Q: What does HSE06 hybrid DFT give for Rb$_2$KAu$_3$Bi$_2$ [#166]?
A: The volume is 34.8 Å^3/atom.

Task: estimate the r2SCAN meta-GGA result for In<sub>2</sub>CaSe<sub>4</sub> [Fd-3m, cubic].
Answer: volume 28.5 Å^3/atom